When CH₃CH(a) → CH₃(a) + CH(a), RuAl(110), Al/Ru termination is calculated with harmonic transition-state theory on RPBE//rev-vdW-DF2, the log10 of the forward rate constant in s⁻¹ at 200 °C is 3.8, the log10 of the forward rate constant in s⁻¹ at 300 °C is 5.5, the log10 of the forward rate constant in s⁻¹ at 400 °C is 6.8 and the log10 k_b (s⁻¹ per site, unit coverages) at 300 °C is 2.5. When a nitrogen–nitrogen defect pair (NO–NO) in disilicon dinitride oxide (Si₂N₂O) in No. 36 (most stable configuration of each charge state) is calculated with DD-r2SCAN (remark: not checked against measurements), the lowest eigenvalue of the elastic dipole tensor in charge state 0 (positive for lattice expansion) is 4.3 eV, the median of the three elastic dipole tensor eigenvalues for the defect with charge 0 (positive when the crystal tends to expand) is 6.3 eV and the maximum eigenvalue of the elastic dipole tensor P_ij for q = 0 (positive = expansive) is 13.8 eV. When Mg on C's site next to S on C's site in C in Fd-3m (charge -1, spin 1/2, about Cs symmetry, nucleus: S with 3 C at 1.71 to 1.84 Å and 1 Mg at 2.12 Å, part of the defect and with the most spin) is calculated with DD-PBE0 on HSE06 geometries (remark: this charge is never the stable one; probably depends on the cell's size), the atomic spin population (Voronoi partitioning) is 0.232 electrons. We ran RPBE//r2SCAN+rVV10 on the reaction SbH* → Sb* + H* (decomposition of an adsorbed fragment; the group's H moves to a surface Ge atom that is two bonds from its site) bridging the two atoms of one dimer (Ge and Ge) on otherwise adsorbate-free Ge(001)-(2×1) (surface supercell of 2.56 nm²) (remark: r2SCAN+rVV10 missed its lab check on barriers) and found that its E_act is 0.78 eV and its ΔE‡_rev is 0.61 eV. We ran DFT (PBEsol) on an atomic C adsorbate on the (111)-oriented surface of iridium (Ir) in No. 225 (unreconstructed stepped (332) surface, 12.5 Å wide terraces, close-packed B steps with triangular microfacets, C adsorbed in hcp hollows at the terrace center every 8.1 Å parallel to the step, each bound to 3 terrace Ir) (remark: converged only to about 0.04 eV) and found that its work-function shift Δφ with respect to the clean surface is 0.00 eV. When ruthenium atoms randomly occupying tungsten lattice sites in tungsten (W) in No. 229 (c = 12.0/100 per lattice site) is calculated with DFT (PBEsol), the RMS atomic displacement from lattice sites is 0.05 Å and the largest principal strain against the perfect crystal at equal volume, in any cell, uncertain by up to 2 points is 0.1 %. When a Ge vacancy near the interface of SiO2 on Si0.5Ge0.5(001) strained to Si (9.1 Å into the Si0.5Ge0.5 from interface 2, at a site bonded to 2 Ge + 2 Si) is calculated with HSE06 hybrid DFT (remark: one site in one model; this method missed its lab check), the isotropic part of the 29Si hyperfine tensor at the atom with the largest spin, charge state -3 is -370.0 MHz. When a Si dangling bond (backed by one Ge, one O and one Si) with added SH near the interface of HfO2/SiO2 on Si0.5Ge0.5(001) strained to Si (0.6 Å into the Si0.5Ge0.5 from interface 1, the upper (001) face of Si0.5Ge0.5 against SiO2) is calculated with HISS (remark: one site in one model; the site was built around H, so may be tight; a lower structure may be missing; not checked against measurements), the energy released on binding a free SH radical (positive if bound), charge 0 throughout is 2.82 eV, the binding energy (positive if bound) relative to a free SH radical, Fermi level at the VBM of Si₀.₅Ge₀.₅ is 2.77 eV, the binding energy relative to an isolated SH radical (positive if bound), E_F at the middle of the Si₀.₅Ge₀.₅ gap is 2.82 eV and the binding energy of SH (positive for bound) referenced to the free SH radical, E_F at the conduction-band minimum of Si₀.₅Ge₀.₅ is 2.82 eV. We ran TASK on r2SCAN+rVV10 geometries on ferroelectric orthorhombic (Pca2_1) Hf₀.₅Zr₀.₅O₂(111) sandwiched between short-circuited Ir(111) electrodes (6 cation planes thick, ordered alloy, fcc Ir strained to fit the film, abrupt single-domain model, polarization counted from cubic fluorite, with 1/2 O removed for each outermost cation at its top interface) (remark: not checked against measurements; such voltages were far off in lab checks, mostly with the wrong sign) and found that its built-in voltage (Φ_Bn,top − Φ_Bn,bottom)/q at D = 0 is -0.23 V. When a Si dangling bond (backed by three Si, a centre of the Pb family) with As in place of the Si near the interface of Si₄O₅N₂ on (001) silicon (distance from interface 1 into the Si: 0.9 Å) is calculated with HISS (remark: one site in one model; shallow levels aren't counted), the defect charge stable across the Si bandgap is 0.00 e. We ran RPBE//rev-vdW-DF2 on atomic Cl adsorbed on Co/Si-terminated CoSi(100) precovered with 0.6 iPr-dad per nm² (1.56 nm² cell, iPr-dad: 1,4-diisopropyl-1,4-diazabutadiene) (remark: the same calculation in rev-vdW-DF2 missed its lab check on clean surfaces; the clean surface's cell may differ in width) and found that its change in adsorption energy relative to the clean surface (positive = weaker binding) is -0.02 eV. We ran BEEF-vdW on rev-vdW-DF2 geometries on an ordered monolayer of the silanetriol C12H28O3Si (O-H* + R-Si(OH)3 → O-Si(OH)2R* + H2O, R = dodecyl) on hydroxylated monoclinic ZrO2(-111), with 4.5 bridging OH per nm² (4.51 molecules per nm², 2 per cell) (remark: not checked against measurements; the silanes aren't cross-linked; includes a rearrangement of the surface) and found that its grafting energy per molecule from the vapour onto the ungrafted surface (favourable when negative) is -1.09 eV. When a C atom (in C5H4; bonded to 2 C, and to 2 Cu of the surface) of the adsorbed product of the step C5H5* → C5H4* + H* (earlier: Cp is adsorbed alone) on bare Cu(111) (coverage 1.14 per nm²) is calculated with r2SCAN ΔSCF on r2SCAN+rVV10 geometries (remark: not checked against measurements; the product may have lower forms), the core-level C 1s binding-energy shift (relative to C bonded to H and 2 C in gaseous CpH, C-C 1.35 to 1.46 Å, after adding the adsorbate-free surface's work function) is -2.39 eV, the initial-state part of the C 1s shift (relative to C bonded to H and 2 C in gaseous CpH, C-C 1.35 to 1.46 Å, after adding the adsorbate-free surface's work function) is 1.19 eV and the final-state (screening) part of the C 1s shift (relative to C bonded to H and 2 C in gaseous CpH, C-C 1.35 to 1.46 Å, after adding the adsorbate-free surface's work function) is -3.58 eV. We ran rev-vdW-DF2 on the reaction Ti(N(CH3)2)2Cl2* → Ti(CH3NCH2)(N(CH3)2)Cl2* + H* on Si-terminated C54-TiSi2(111) precovered with 8.8 Cl per nm² (A = 1.36 nm²) (remark: this method missed its lab check on clean surfaces' barriers; the barrier may be too high, as the path starts above the reactants' lowest state; the surface itself rearranges; counts from the reactant's rearranged layer; the top may be too high, as its layer is in a higher form than the reactant's; the search may have missed a lower arrangement of the layer; may include a further rebuilding of the surface) and found that its transition-state energy relative to the gas-phase reactant is 0.91 eV. When HN(CH₃)₂_ads → N(CH₃)₂_ads + H_ads on aluminum-terminated NiAl(100) is calculated with harmonic transition-state theory on r2SCAN+rVV10//rev-vdW-DF2 (remark: the same calculation in rev-vdW-DF2 missed its lab check on barriers), the log10 of the forward rate constant in s⁻¹ at 200 °C is 6.8, the log10 of the forward rate constant in s⁻¹ at 300 °C is 8.0, the log10 of the forward rate constant in s⁻¹ at 400 °C is 8.8, the log10 k_b (s⁻¹ per site, unit coverages) at 300 °C is 1.2 and the log10 of the reactive sticking coefficient at 300 °C is 0.0. When F_O in amorphous In-Ga-Zn-O (In:Ga:Zn = 4:1:1) (mean value over the sites) is calculated with HSE06 (relaxed in HSE06) (remark: a learned potential made the glass; not checked against measurements; the sites that gave a value needn't be typical; some of the neutral vacancies are shallow in r2SCAN, and may ionise in a larger cell), the Fermi level, counted upwards from the conduction band minimum, at which the ion takes two electrons and parts into a neutral O vacancy and a distant ion (charge +1) is 0.80 eV. We ran RPBE//rev-vdW-DF2 on the surface reaction TaI₅* + H* ⟶ TaI₄* + HI* over Si-terminated TaSi₂(10-12) with 13.8 nm⁻² of preadsorbed H (A = 1.53 nm²) (remark: the surface itself rearranges; the layer rearranges into a higher form than its reference, and a lower one may exist; only an estimate, as no saddle converged) and found that its activation energy relative to the separately adsorbed reactants is 2.04 eV. When S on N's site next to S on N's site in wurtzite AlN in P63mc (charge -1, spin 1/2, about Cs symmetry, nucleus: N with 4 Al at 1.85 to 1.91 Å, 3.25 Å from the atom with the most spin) is calculated with HSE06 hybrid DFT, the ¹⁴N principal hyperfine coupling constant (smallest in magnitude) is 29.7 MHz, the nitrogen-14 hyperfine interaction tensor eigenvalue with the middle absolute value is 29.8 MHz, the largest-magnitude principal value of the ¹⁴N hyperfine tensor is 36.4 MHz and the core-polarization correction to the ¹⁴N Fermi-contact hyperfine coupling is -1.51 MHz. We ran r2SCAN meta-GGA on a calcium–vacancy defect pair (CaGa–VO) in beta-gallium(III) oxide (charge state -1, O site with 3 Ga neighbours at 1.84–1.94 Å and Ga site with 6 O neighbours at 1.94–2.07 Å) (remark: such values missed their lab check, which had only other elements) and found that its initial-state E_B(defective) − E_B(pristine) for Ga 2p, averaged over 2 atoms 2.3 Å from the defect center is -0.11 eV and its initial-state E_B(defective) − E_B(pristine) for Ga 2p, averaged over 2 atoms 3.2 Å from the defect center is -0.48 eV. We ran r2SCAN-D4//ωB97X-D3(BJ) on the reactant complex of the gas-phase protolysis WHCp2(OH) + H2O → WCp2(OH)2 + H2 (singlet) (remark: not checked against measurements) and found that its enthalpy change from the free reactants at 298 K is -42.2 kJ mol⁻¹. We ran ωB97M-V/SMD//B3LYP-D4 with 12 explicit outer waters and a learned potential's vibrations on the aqueous conversion of [Sr(C3H2O4)(H2O)7] (dodecahedral, singlet, ligand bound by 1 carboxyl O) to [Sr(C3H2O4)(H2O)6] (square antiprismatic, singlet, ligand bound by 2 carboxyl O) (balanced by liquid water; ligand, in any protonation state: malonate) (remark: not checked against measurements; unsure by about 10 kJ/mol) and found that its ΔG° at 25 °C is 12.0 kJ mol⁻¹. We ran DFT (PBEsol) on Hf₀.₅Zr₀.₅O₂:Ba (Pca2₁, 6.25% cation-site substitution, 3.12% of O sites vacant for charge balance) (uniform cation-plane-crossing switching path through Pbcm (oxygen crosses), (111) film, ε_biax = +2%, one quasirandom Hf₁₅Zr₁₅Ba₂O₆₂ cell) (remark: not checked against measurements; the polar phase is strongly distorted) and found that its energy barrier for polarization reversal is 138.5 meV per formula unit, its energy of the polarization-reversed state with respect to the starting state, for a fixed dopant arrangement is 8.5 meV per formula unit and its spontaneous polarization P_s (half the switched charge along c) is 71.2 μC/cm². When Al(CH3)2 adsorbed on Al-terminated γ-TiAl(110) precovered with 19.0 Ti per nm² (1.37 nm² cell) is calculated with rev-vdW-DF2 (remark: the surface itself rearranges; the layer rearranges into a lower form than its reference; an adsorbed state may be short-lived), the highest harmonic wavenumber of the adsorbate is 2965 cm^-1. When an yttrium–hydrogen defect pair (Y_{Hf}–Hᵢ) in hafnia (HfO₂) in No. 29 (most stable configuration of each charge state) is calculated with HSE06 hybrid DFT (remark: not checked against measurements), the ε(0/-2) − E_VBM at ΔV/V = -1.5% (hydrostatic) is 4.103 eV, the ε(0/-2) − E_VBM at ΔV/V = +1.5% (hydrostatic) is 4.066 eV, the ε(0/-2) − E_VBM at -2% biaxial (001) strain is 4.006 eV, the ε(0/-2) − E_VBM at +2% biaxial (001) strain is 4.119 eV, the CTL (0/-2) referenced to the valence band edge at -1% strain, uniaxial loading along [100] is 4.053 eV and the CTL (0/-2) referenced to the valence band edge at +1% strain, uniaxial loading along [100] is 4.108 eV. When the aqueous-phase conversion of [Ga(H₂O)₆]³⁺ to [Ga(C₆H₈N₃O₂)(H₂O)₃]²⁺ by uptake of C₆H₈N₃O₂⁻ and loss of 3 H₂O (ligand, in any protonation state: L-histidinate) is calculated with r2SCAN-D4/SMD//B3LYP-D4 with no outer waters (remark: the same calculation in ωB97M-V/SMD missed its lab check; the method's mean absolute error on like measurements is 10.1 log units), the log K for binding at 25 °C is 29.5. When the TiN/o-ZrO₂/TiN stack in short circuit ((001)-oriented Pca2_1 film, Ti-terminated (111) electrodes) (8 cation planes thick, rock-salt TiN strained to fit the film, abrupt single-domain model, polarization counted from cubic fluorite, with 1/2 O removed and 1/2 N added for each outermost cation at its top interface, at the top electrode) is calculated with r2SCAN+rVV10 (remark: this method missed its lab check; a band edge is near the Fermi level in r2SCAN+rVV10, so carriers may spill into the film; includes any change in the interface's bonding), the λ_eff is 0.078 Å. We ran r2SCAN meta-GGA on decohesion at a (111) layer of arsenic atoms substituting for silicon in silicon (Si) in No. 227 (As areal density 7.8 nm⁻², i.e. 1 per 2D primitive cell, uncharged cell, interlayer spacing 2.36 Å at the cut) (remark: not checked against measurements; the guests' form in the crystal is probably only metastable) and found that its relaxed ΔW_sep per As atom (bulk-to-surface E_seg, negative if embrittling) is -2.09 eV, its change in relaxed work of separation ΔW_sep/W_sep,0 relative to the pure crystal is -83.1 % and its relaxed W_sep (total for the two surfaces) is 0.529 J/m^2. When the band of the rock of NH2 bonded to Si (mixed with the wag of NH2 bonded to Hf and Si; the higher in wavenumber of 2 such; 2 modes per cell) at the reacting site after the step N-H* + HfBr4 → N-HfBr3* + HBr on (0001) surface of β-Si₃N₄ bearing 6.0 NH₂ and 6.0 NH per square nanometer (simulation cell of 1.5 nm²) is calculated with rev-vdW-DF2 (remark: such values missed their lab check in r2SCAN+rVV10; the product may have lower forms), the harmonic vibrational frequency (intensity-weighted average) is 877 cm^-1. When an O atom (bonded to 2 In and 2 Ga; 2.84 Å from the defect) at interstitial H (charge -1; as H on metal; nearest metals In at 1.8 Å, Ga at 1.9 Å, Ga at 2.6 Å, In at 2.7 Å and Ga at 3.2 Å) in amorphous In-Ga oxide (In:Ga = 1:2) is calculated with HSE06 on r2SCAN geometries (remark: such values missed their lab check; a learned potential made the glass; usually not the lowest form at this charge), the C_Q(¹⁷O) is 1.97 MHz. When the O atom (of those within 4 Å) whose 1s level changes most at an O vacancy holding one H (charge -1; with two electrons trapped on metals) in In-Zn-O in the amorphous phase (In:Zn at. ratio 1:2) is calculated with LAK ΔSCF on r2SCAN geometries (remark: not checked against measurements; a learned potential made the glass; without the cell's charged background, about 0.2 eV higher per unit of positive charge; most sites may ionize in a larger cell; some sites include a lasting rearrangement of the glass; most sites are probably less stable than at charge +1), the O 1s ⟨ΔE_b⟩ over 24 sites (zero at the mean O binding energy of the film without defects) is -0.24 eV, the ΔBE(O 1s) relative to the O mean in the defect-free film (min of 24 sites) is -1.05 eV, the O 1s chemical shift with respect to the average O 1s binding energy in the defect-free film, highest of 24 sites is 0.44 eV, the chemical shift of the O 1s binding energy with respect to its average in the defect-free film, averaged over the 3 O atoms bound to 2 In and 1 Zn is -0.75 eV, the chemical shift of the O 1s binding energy with respect to its average in the defect-free film, averaged over the 7 O atoms bound to 2 In and 2 Zn is 0.05 eV and the chemical shift of the O 1s binding energy with respect to its average in the defect-free film, averaged over the 6 O atoms bound to 1 In and 3 Zn is -0.16 eV. We ran DFT (PBEsol) on cobalt (Co) in No. 225 (under (111)[1-10] shear, all other stress components relaxed) and found that its bond length d of the most stretched Co–Co pair at a shear strain of 14% is 2.614 Å and its bond length d of the most stretched Co–Co pair at a shear strain of 17.5% is 2.663 Å. We ran r2SCAN + transition-state theory with a kT/h prefactor on a Si dangling bond back-bonded to three Si atoms near the HfO₂/Si(001) interface (0.6 Å into the Si from interface 1, the upper (001) face of Si against HfO2, total charge 0, reaction: Si• + HCl → Si-Cl + H) (remark: one path at one site in one model; the bonds that change differ from those named; the released atom ends up bonded, not free; more than one step, with one saddle converged; not checked against measurements) and found that its zero-point-corrected log10 of the reverse reaction rate in s⁻¹ at 125 °C is -3.4 and its zero-point-corrected log10 of the reverse reaction rate in s⁻¹ at 400 °C is 3.5.